amorphous InGaZnO4 of low density (4.75 g/cm³), O atom (neighbours Ga at 1.85 Å (which has 4 O), In at 2.20 Å (4 O), In at 2.22 Å (5 O), In at 2.32 Å (4 O); 2.76 Å from the defect) at an O vacancy holding one H (charge 0; as H on metal; the missing O was bonded to 1 In, 1 Ga and 1 Zn; nearest metals In at 1.7 Å, Zn at 2.2 Å, Zn at 3.2 Å, In at 3.4 Å and Ga at 3.4 Å); LAK on r2SCAN geometries (remark: not checked against measurements; a learned potential made the glass; this form is never the stable one in HSE06); isotropic ¹⁷O hyperfine constant a_iso: -54.7 MHz; smallest-magnitude principal value of the ¹⁷O hyperfine tensor: -46.2 MHz; principal ¹⁷O HFCC (middle in magnitude): -46.7 MHz; largest-magnitude principal value of the ¹⁷O hyperfine tensor: -71.4 MHz